| Compound | Symmetry | System | Method | Lowest optical phonon at the zone centre (negative if imaginary) [cm⁻¹] |
|---|---|---|---|---|
| BAs | No. 194 | -1% biaxial strain in the (0001) plane | r2SCAN+rVV10 | 27.30 |